Calculations on GaTaN2 (space group #194) with r²SCAN yield a volume of 10.0 Å³ per atom.
Calculations on rocksalt scandium monocarbide (spin-orbit: if heavy) with r²SCAN yield a resistivity at 300 K of a square wire 8 nm wide in r2SCAN, with any correction for spin-orbit coupling of 16.6 μΩ cm.
Calculations on yellow-phase RbSnI3 (space group Pnma) with AMSET (on r2SCAN's bands) yield a mobility of electrons in the photodiode of 8.8 cm²/(V s) and a mobility of holes in the photodiode of 3.8 cm²/(V s).
With r²SCAN, we obtain for luzonite-type Ga3AlAs4 a density of 4.88 g/cm³, an energy above competing phases of 3 meV/atom and a cohesive energy of 3.44 eV/atom.
Calculations on YCuSi2 (space group Cmcm) with r2SCAN with the coupling to phonons yield a Sommerfeld coefficient γ in r2SCAN, with any correction for spin-orbit coupling of 2.41 mJ/(mol K²).
With r2SCAN+rVV10, we obtain for Ta2NbSe2S4 (space group #8) a volume of 20.7 Å³ per atom.
Calculations on AlMoO4 (space group #65) with r2SCAN+U yield a calculated least direct gap of 1.74 eV.
With r2SCAN+rVV10, we obtain for Li2NiIn (space group #216) a volume of 14.5 Å³ per atom.